HSE06 predicts that CsSiH3 (R3m, no. 160) has a computed band-gap energy of 3.34 eV.

HSE06 predicts that BeBaS2 (I-42d, no. 122) has a computed band-gap energy of 3.08 eV.

HSE06 predicts that Re3SnAs6 (Cmce) has a computed band-gap energy of 1.27 eV.

PBEsol gives In2Mg (I4/mmm, no. 139) a computed band-gap energy of 0.00 eV.